DFT results

At the HSE06 ΔSCF on r2SCAN geometries level, Cl on Se's site next to Ta on W's site in 2H-WSe2 in P63/mmc (2H polytype, at the measured lattice, charge 0, atom: Se with 2 W at 2.53 Å and 1 Ta at 2.56 Å, 2.6 Å from the defect) (remark: such values missed their lab check, which had only other elements) shows a Se 3d core-level binding energy shift from the defect-free crystal of -0.22 eV.